r²SCAN+SOC gives orthorhombic Hf2TiCu3Ga3 in #38 a volume of 15.3 Å³ per atom.

PET-OMAD-S (machine-learned potential) predicts that hexagonal Ti4AuZnC2 in #187 has a bulk modulus of 138 GPa.

DFT-PBEsol predicts that tetragonal CoPt4 in #87 has a volume of 14.3 Å³ per atom.

HSEsol predicts that the (110) surface plane of tetragonal MnCo2Ga3 in #123 (3.9 Å thick film) (remark: doubtful: it includes the strain energy of another functional's geometry) has a surface energy of 0.99 J/m².

DFT-PBEsol predicts that tetragonal Ta4Cr in #87 has a density of states within about 0.2 eV of the Fermi level of 1.121 states/eV per atom.

WC gives a sodium substitutional on tin in stannite Cu2CdSnSe4 in #121 (1 of 4 replaced) (remark: doubtful: it includes the strain energy of another functional's geometry) a substitution energy of 0.61 eV.

PET-OMAD-S (machine-learned potential) predicts that In4GaAs5 in R3m has a bulk modulus of 53 GPa.

BEEF-vdW predicts that cubic Ca6SnSiNF in #216 (remark: doubtful: the gap is so narrow that the bands may be inverted) has a hole mass (harmonic mean over directions) of 0.078 m_e.

MS-B86bl predicts that a neutral vacant oxygen site (site 6 of 6) in triclinic SrBiNO5 in #1 (supercell size: 32 atoms, reference: pure elements) (remark: doubtful: it includes the strain energy of another functional's geometry) has a defect formation energy of 0.79 eV.

PET-MAD-S 1.6 (machine-learned potential) gives monoclinic Fr4HgAsP in #11 a bulk modulus of 15 GPa.

DFT-PBEsol gives an antimony substitutional on tin (next to 1 S, 3 Se and 2 Te) in orthorhombic Sn2SSe2Te in #44 (1 of 12 replaced) a density of states within about 0.4 eV of the Fermi level of 0.219 states/eV per atom.

MACE-MPA-0 (machine-learned potential) gives a neutral vacant titanium site in tetragonal Ti2NbIn in #123 (supercell size: 32 atoms, reference: pure elements) a defect formation energy of 2.26 eV.

AM05 gives the (10-10) surface plane of trigonal RbFeMo2O8 in #147 (14.8 Å thick film) (remark: not the ground state) a net moment of 0.42 μB per atom.

DFT-PBEsol gives a germanium substitutional on tin (site 1 of 2) in tetragonal InSn3Te4 in #123 (1 of 12 replaced) a substitution energy of 0.48 eV.

DFT-PBEsol predicts that the (110) surface plane of tetragonal Fe2Co5Ni2Si in #123 (5.2 Å thick film) has a density of states within about 0.2 eV of the Fermi level of 1.247 states/eV per atom, a spin polarisation near the Fermi level of -62.36 % and a largest spin moment on one atom of 2.831 μB.

DFT-PBEsol gives rhombohedral Zr8C4N3O in #166 a density of states within about 0.4 eV of the Fermi level of 0.263 states/eV per atom.

DFT-PBEsol gives the (001) surface plane of monoclinic CoNi in #12 (7.5 Å thick film) a surface energy of 2.64 J/m².

PBEsol+D3(BJ) predicts that a neutral Sb vacancy in Al4As3Sb in I212121 (32-atom cell) has a computed gap between filled and empty levels of 0.000 eV.

r²SCAN+D3(BJ) gives rhombohedral HfZrVS6 in #146 a lattice constant a of 6.133 Å and a lattice constant c of 17.30 Å.

DFT-PBEsol predicts that the (100) surface plane of tetragonal NaMg2AlSe4 in #121 (12.6 Å thick film) has a surface energy of 0.57 J/m².

DFT-HSE06 gives LuScMnFe3C4 in C2 a density of states within about 0.4 eV of the Fermi level of 0.345 states/eV per atom and an energy of mixing from LuScMn4C4 and LuScFe4C4 in the F222 structure of -15.41 meV/atom.

HSEsol gives the (10-10) surface plane of trigonal SrSn2Se3 in #164 (14.8 Å thick film) an electron affinity of 4.01 eV.

DFT-PBEsol gives a neutral vacant nickel site in rhombohedral CoNiCu2 in #160 (36-atom supercell) a mean outward shift of the defect site's first shell of neighbours of -0.027 Å and a largest shift of a host atom of 0.047 Å.

DFT-r2SCAN predicts that a lead substitutional on ruthenium in hexagonal RuB in #187 (1 of 18 replaced) has a lattice constant a of 2.912 Å, a lattice constant c of 2.828 Å, a mean distance from the doped site to its 6 nearest neighbours of 2.428 Å and a change in volume per atom of 3.313 %.

HSE06@PBE predicts that tetragonal CsAuBr3 perovskite has a computed band gap of 1.05 eV. When it is measured, the optical gap is 1.6 eV (distorted perovskite, optical reflectivity).

r²SCAN+rVV10 predicts that a neutral He interstitial in TaMnGa2 in P4/mmm (32-atom cell) has a density of states within about 0.4 eV of the Fermi level of 0.413 states/eV per atom, a spin polarisation near the Fermi level of -9.87 % and a largest spin moment on one atom of 3.567 μB.

r²SCAN+D3(BJ)-ATM predicts that a neutral vacant oxygen site in tetragonal LaLuCu2O2Se2 in #99 (supercell size: 32 atoms, reference: pure elements) has a defect formation energy of 6.69 eV.

HISS gives Li4AgCu in Amm2 (remark: doubtful: the cell and its end members may not have kept one structure) an energy of mixing from Ag5Cu and Li5Cu in the Amm2 structure of -85.99 meV/atom.

r²SCAN+rVV10 gives the (111) surface plane of cubic K2NiF6 in #225 (14.0 Å thick film) a surface energy of 0.24 J/m².

DFT-PBEsol predicts that the (10-10) surface plane of hexagonal Ba2Au6Ge3 in #189 (13.6 Å thick film) has a work function of 3.25 eV.

evGW0@r²SCAN predicts that monoclinic AgAuS in #11 has a computed widest gap near the Fermi level of 0.748 eV and a computed gap between filled and empty levels of 0.748 eV.

DFT-PBEsol gives P substituting for S in Cd2OS in I-42d (25% P) (remark: doubtful: the moment doesn't fit the electron count, so bands are partly filled on this k-mesh) a computed gap between filled and empty levels of 0.000 eV.